Simulation summary

compound & case & theory & remark & result \\
\hline
amorphous oxide of In and Zn in the atomic ratio 5:1 & O atom (bonded to 3 In and 1 Zn; 3.48 Å from the defect) at interstitial H (charge -1; as a hydroxyl; nearest metals Zn at 2.4 Å, Zn at 2.4 Å, Zn at 2.5 Å, In at 2.5 Å and In at 3.1 Å) & LAK on r2SCAN geometries & such values missed their lab check; a learned potential made the glass; metals trap two of the electrons, and in HSE06 such forms are almost never as stable as charge +1; includes a lasting rearrangement of the glass & ¹⁷O NMR quadrupolar coupling parameter C_Q 2.13 MHz \\
amorphous In-Zn oxide (In:Zn = 2:1) & O atom (bonded to 2 In and 2 Zn; 3.28 Å from the defect) at an O vacancy holding one H (charge +1; as H on metal; the missing O was bonded to 4 In; nearest metals In at 1.9 Å, In at 2.4 Å, In at 2.4 Å, In at 2.8 Å and Zn at 3.5 Å) & r2SCAN & such values missed their lab check; a learned potential made the glass & ¹⁷O NMR quadrupolar coupling parameter C_Q 1.50 MHz; EFG asymmetry parameter η 0.53 \\
amorphous oxide of In and Ga in the atomic ratio 1:5 & O atom (bonded to 3 Ga; 3.24 Å from the defect) at interstitial H (charge -1; as a hydroxyl; nearest metals Ga at 2.6 Å, Ga at 2.6 Å, Ga at 2.8 Å, Ga at 2.8 Å and In at 3.0 Å) & r2SCAN & such values missed their lab check; a learned potential made the glass; the structure isn't a minimum in HSE06; metals trap two of the electrons, and in HSE06 such forms are almost never as stable as charge +1; includes a lasting rearrangement of the glass; the sign means little, as η is near 1 & ¹⁷O NMR quadrupolar coupling parameter C_Q 3.94 MHz; EFG asymmetry parameter η 0.97 \\
amorphous In-Ga-Zn oxide (In:Ga:Zn = 4:1:1) & O atom (bonded to 3 In and 1 Ga; 2.65 Å from the defect) at interstitial H (charge -1; as H on metal; nearest metals Ga at 1.6 Å, In at 2.0 Å, In at 3.1 Å, In at 3.3 Å and In at 3.4 Å) & r2SCAN & such values missed their lab check; a learned potential made the glass; usually not the lowest form at this charge; includes a lasting rearrangement of the glass & ¹⁷O NMR quadrupolar coupling parameter C_Q -2.45 MHz; EFG asymmetry parameter η 0.25 \\
amorphous oxide of In and Zn in the atomic ratio 1:5 & O atom (bonded to 4 Zn; 3.13 Å from the defect) at an O vacancy (charge 0; the missing O was bonded to 1 In and 3 Zn; nearest metals Zn at 1.3 Å, Zn at 1.5 Å, Zn at 2.1 Å, In at 2.6 Å and In at 3.4 Å) & r2SCAN & such values missed their lab check; a learned potential made the glass; includes a lasting rearrangement of the glass & ¹⁷O NMR quadrupolar coupling parameter C_Q -3.60 MHz; EFG asymmetry parameter η 0.80 \\
amorphous oxide of In and Ga in the atomic ratio 1:2 & O atom (bonded to 1 In and 2 Ga; 2.99 Å from the defect) at interstitial H (charge -1; as H on metal; nearest metals Ga at 1.5 Å, Ga at 2.8 Å, Ga at 3.0 Å, Ga at 3.3 Å and In at 3.4 Å) & LAK on r2SCAN geometries & such values missed their lab check; a learned potential made the glass; usually not the lowest form at this charge & ¹⁷O NMR quadrupolar coupling parameter C_Q 5.27 MHz \\
amorphous In-Ga-Zn oxide (In:Ga:Zn = 3:1:1) & O atom (bonded to 2 In and 1 Ga; 3.60 Å from the defect) at an O vacancy holding one H (charge +1; as H on metal; the missing O was bonded to 2 In and 2 Zn; nearest metals Zn at 1.7 Å, Zn at 1.8 Å, In at 2.5 Å, In at 2.7 Å and Zn at 3.6 Å) & r2SCAN & such values missed their lab check; a learned potential made the glass & ¹⁷O NMR quadrupolar coupling parameter C_Q 6.04 MHz; EFG asymmetry parameter η 0.28 \\
amorphous oxide of Ga and Zn in the atomic ratio 2:1 & O atom (bonded to 2 Ga and 1 Zn; 2.19 Å from the defect) at an O vacancy with one H 3.0 Å away (charge -1; as H on metal; the missing O was bonded to 2 Ga and 2 Zn; the metals nearest to the vacant site are Ga at 1.1 Å, Ga at 1.7 Å, Zn at 2.5 Å, Ga at 3.2 Å and Zn at 3.4 Å) & LAK on r2SCAN geometries & such values missed their lab check; a learned potential made the glass; metals trap two of the electrons; includes a lasting rearrangement of the glass & ¹⁷O NMR quadrupolar coupling parameter C_Q 4.69 MHz \\
amorphous 5:1:6 indium-gallium-zinc oxide & O atom (bonded to 4 In; 3.52 Å from the defect) at interstitial H (charge -1; as H on metal; nearest metals Zn at 1.6 Å, In at 2.6 Å, Zn at 2.7 Å, Ga at 3.1 Å and Zn at 3.1 Å) & HSE06 on r2SCAN geometries & such values missed their lab check; a learned potential made the glass; usually not the lowest form at this charge; includes a lasting rearrangement of the glass & ¹⁷O NMR quadrupolar coupling parameter C_Q -3.27 MHz \\
amorphous 1:3:6 indium-gallium-zinc oxide & O atom (of a hydroxyl; neighbours In at 2.10 Å (which has 5 O), Zn at 2.26 Å (5 O), In at 2.28 Å (5 O); H at 0.990 Å; 0.99 Å from the defect) at an O vacancy holding two H (charge +2; as one H on metal and a hydroxyl; the missing O was bonded to 3 In and 1 Zn; nearest metals In at 2.2 Å, In at 2.4 Å, Zn at 2.5 Å, In at 3.1 Å and In at 3.2 Å) & LAK on r2SCAN geometries & such values missed their lab check; a learned potential made the glass & ¹⁷O NMR quadrupolar coupling parameter C_Q -5.50 MHz; EFG asymmetry parameter η 0.35 \\
amorphous Ga-Zn oxide (Ga:Zn = 1:2) & O atom (bonded to 4 Zn at 1.87 to 2.06 Å), defect-free, quenched sample 4 & r2SCAN with semicore states & such values missed their lab check; a learned potential made the glass & ¹⁷O NMR quadrupolar coupling parameter C_Q -2.73 MHz \\
amorphous In-Ga oxide (In:Ga = 3:1) & O atom (bonded to 2 In and 1 Ga; 2.36 Å from the defect) at an O vacancy (charge +2; the missing O was bonded to 3 In and 1 Ga; nearest metals In at 2.1 Å, Ga at 2.4 Å, In at 2.5 Å, In at 2.7 Å and Ga at 3.3 Å) & r2SCAN & such values missed their lab check; a learned potential made the glass & ¹⁷O NMR quadrupolar coupling parameter C_Q 5.12 MHz; EFG asymmetry parameter η 0.54 \\
amorphous 2:3:1 indium-gallium-zinc oxide & O atom (bonded to 2 Ga and 1 Zn; 2.51 Å from the defect) at an O vacancy holding two H (charge 0; as two H on metals; the missing O was bonded to 1 In, 2 Ga and 1 Zn; nearest metals Ga at 2.0 Å, Ga at 2.2 Å, In at 2.3 Å, Zn at 2.8 Å and Ga at 3.4 Å) & LAK on r2SCAN geometries & such values missed their lab check; a learned potential made the glass & ¹⁷O NMR quadrupolar coupling parameter C_Q 4.18 MHz \\
amorphous oxide of In and Ga in the atomic ratio 2:1 & O atom (bonded to 3 In and 1 Ga; to 2 In and 1 Ga without the defect; 3.01 Å from the defect) at an O vacancy holding two H (charge 0; as two H on metals; the missing O was bonded to 2 In and 2 Ga; nearest metals Ga at 2.0 Å, Ga at 2.0 Å, In at 2.6 Å, In at 2.6 Å and Ga at 3.5 Å) & r2SCAN & such values missed their lab check; a learned potential made the glass & ¹⁷O NMR quadrupolar coupling parameter C_Q 3.87 MHz; EFG asymmetry parameter η 0.17 \\
amorphous oxide of Ga and Zn in the atomic ratio 5:1 & O atom (bonded to 2 Ga; 1.71 Å from the defect) at interstitial H (charge +1; as a hydroxyl; nearest metals Ga at 2.3 Å, Ga at 2.3 Å, Ga at 2.5 Å, Ga at 3.3 Å and Ga at 3.3 Å) & r2SCAN & such values missed their lab check; a learned potential made the glass & ¹⁷O NMR quadrupolar coupling parameter C_Q -4.52 MHz; EFG asymmetry parameter η 0.83 \\
amorphous 5:1:3 indium-gallium-zinc oxide & O atom (bonded to 2 In and 2 Zn; 3.56 Å from the defect) at interstitial H (charge -1; as a hydroxyl; nearest metals Zn at 2.4 Å, Zn at 2.5 Å, In at 2.7 Å, In at 3.0 Å and Zn at 3.1 Å) & r2SCAN & such values missed their lab check; a learned potential made the glass; it may ionize in a larger cell; metals trap two of the electrons, and in HSE06 such forms are almost never as stable as charge +1 & ¹⁷O NMR quadrupolar coupling parameter C_Q 3.29 MHz; EFG asymmetry parameter η 0.72 \\
amorphous oxide of In and Zn in the atomic ratio 1:2 & O atom (bonded to 2 In and 2 Zn; 3.90 Å from the defect) at interstitial H (charge -1; as a hydroxyl; nearest metals Zn at 2.3 Å, Zn at 2.5 Å, In at 2.6 Å, In at 2.6 Å and In at 2.8 Å) & HSE06 on r2SCAN geometries & such values missed their lab check; a learned potential made the glass; it may ionize in a larger cell; metals trap two of the electrons, and in HSE06 such forms are almost never as stable as charge +1; includes a lasting rearrangement of the glass & ¹⁷O NMR quadrupolar coupling parameter C_Q 2.87 MHz \\
amorphous In-Ga-Zn oxide (In:Ga:Zn = 10:1:1) & O atom (bonded to 3 In at 2.09 to 2.11 Å), defect-free, quenched sample 5 & r2SCAN with semicore states & such values missed their lab check; a learned potential made the glass & ¹⁷O NMR quadrupolar coupling parameter C_Q 5.17 MHz \\
amorphous In-Ga-Zn oxide (In:Ga:Zn = 1:1:2) & O atom (bonded to 1 In, 1 Ga and 1 Zn; 3.59 Å from the defect) at an O vacancy (charge 0; the missing O was bonded to 1 Ga and 2 Zn; nearest metals Zn at 1.6 Å, Ga at 1.6 Å, Zn at 2.1 Å, Zn at 3.3 Å and Ga at 3.3 Å) & r2SCAN & such values missed their lab check; a learned potential made the glass; includes a lasting rearrangement of the glass & ¹⁷O NMR quadrupolar coupling parameter C_Q 5.81 MHz; EFG asymmetry parameter η 0.61 \\
amorphous In-Ga-Zn oxide (In:Ga:Zn = 3:2:1) & O atom (bonded to 4 In; 2.53 Å from the defect) at an O vacancy (charge +2; the missing O was bonded to 4 In; nearest metals In at 2.4 Å, In at 2.4 Å, In at 2.6 Å, In at 2.7 Å and Ga at 3.3 Å) & HSE06 on r2SCAN geometries & such values missed their lab check; a learned potential made the glass; includes a lasting rearrangement of the glass & ¹⁷O NMR quadrupolar coupling parameter C_Q 5.09 MHz \\
amorphous oxide of In and Zn in the atomic ratio 1:3 & O atom (bonded to 2 In and 2 Zn; 3.84 Å from the defect) at interstitial H (charge -1; as a hydroxyl; nearest metals Zn at 2.2 Å, Zn at 2.4 Å, Zn at 2.5 Å, Zn at 2.5 Å and Zn at 2.6 Å) & HSE06 on r2SCAN geometries & such values missed their lab check; a learned potential made the glass; it may ionize in a larger cell; metals trap two of the electrons, and in HSE06 such forms are almost never as stable as charge +1 & ¹⁷O NMR quadrupolar coupling parameter C_Q -1.92 MHz \\
Ga$_2$O$_3$ (amorphous) & O atom (bonded to 3 Ga at 1.84 to 1.89 Å) (the 2nd highest in coupling of 4 such), sample 5, generated by quenching, no defect introduced & LAK on r2SCAN geometries & such values missed their lab check; a learned potential made the glass & ¹⁷O NMR quadrupolar coupling parameter C_Q 5.58 MHz \\
amorphous oxide of Ga and Zn in the atomic ratio 1:5 & O atom (bonded to 1 Ga and 3 Zn at 1.89 to 2.10 Å), sample 7, generated by quenching, no defect introduced & r2SCAN with semicore states & such values missed their lab check; a learned potential made the glass & ¹⁷O NMR quadrupolar coupling parameter C_Q -1.65 MHz \\
amorphous Ga-Zn oxide (Ga:Zn = 1:1) & O atom (neighbours Ga at 1.82 Å (which has 4 O), Ga at 1.83 Å (4 O), Zn at 2.05 Å (3 O); 2.93 Å from the defect) at an O vacancy holding two H (charge 0; as two H on metals; the missing O was bonded to 2 Ga and 1 Zn; nearest metals Ga at 1.7 Å, Ga at 2.0 Å, Zn at 2.4 Å, Zn at 3.0 Å and Zn at 3.3 Å) & LAK on r2SCAN geometries & such values missed their lab check; a learned potential made the glass & ¹⁷O NMR quadrupolar coupling parameter C_Q 5.15 MHz; EFG asymmetry parameter η 0.66 \\